First-principles data

MnB4 [Immm], spins up-up-down by HSE06 => calculated energy band gap 0.0 eV